| Formula | Symmetry | Theory | Remark | Highest phonon wavenumber at q = 0 (without LO–TO splitting) [1/cm] |
|---|---|---|---|---|
| BaIn$_{2}$ | No. 74 | SevenNet-l3i5 (machine-learned potential) | without LO-TO splitting | 103 |